Simulation summary

When hexagonal DyNiIn [P-62m] is calculated with r²SCAN, the formation energy per atom is -0.6 eV/atom.
When triclinic AuGaTe3 [P-1] is calculated with r²SCAN+rVV10, the elastic constant C11 is 40.7 GPa, the elastic constant C12 is 13.8 GPa, the elastic constant C13 is 7.4 GPa, the elastic constant C22 is 65.0 GPa, the elastic constant C23 is 32.5 GPa and the elastic constant C33 is 46.6 GPa.